monoclinic Sc$_{2}$GaSi (P2$_{1}$/m) by r²SCAN -> colour parameter L* 73, CIELAB a* -4, color parameter b* 1, chroma (C*$_{ab}$) 4
orthorhombic Y$_{3}$MgIn$_{2}$ (Cmmm) by r²SCAN -> formation energy per atom -0.49 eV/atom
tetragonal Ag$_{5}$Zn$_{2}$Sn (I4/mmm) by r²SCAN -> interband imaginary permittivity ε″ at 3 eV 7.9, interband imaginary permittivity ε″ at 5 eV 3.5
trigonal TlGeSbO$_{6}$ (P$\bar{3}$1c) by r²SCAN -> principal EFG component V$_{zz}$ at the Sb site 5.62 ×10²¹ V/m², η$_{Q}$(Sb) 0.00, magnitude of e²qQ/h at the Sb site 73.8 MHz, highest NQR transition frequency for Sb 22.1 MHz, principal EFG component V$_{zz}$ at the O site -11.4 ×10²¹ V/m², η$_{Q}$(O) 0.09
orthorhombic V$_{2}$IrSi (Immm) by r²SCAN -> real part of the relative permittivity at 633 nm 5.1, imaginary permittivity ε″ at 633 nm 25
Mg4In5Sn (P4/mmm) by r²SCAN -> number of 5p electrons per tin atom in filled states 2.2, occupied Sn 5p band centre relative to E$_{F}$ -3.39 eV
tetragonal Sc$_{4}$PtGa$_{3}$ (P4/mmm) by r²SCAN -> number of 3d electrons per scandium atom in filled states 1.9, occupied Sc 3d band centre relative to E$_{F}$ -2.31 eV, number of 5d electrons per platinum atom in filled states 9.0, occupied Pt 5d band centre relative to E$_{F}$ -3.92 eV, number of 4s electrons per gallium atom in filled states 1.2, occupied Ga 4s band centre relative to E$_{F}$ -6.79 eV
CoTi3V2(PO4)6 (P1) by r²SCAN+U -> energy above the hull (EAH) 27 meV atom⁻¹, crystal density 3.31 g/cm³